[PET-MAD-S 1.6 (machine-learned potential)] Sr2Mg2Ag4Al3In [Cm]: E_f = -0.26 eV/atom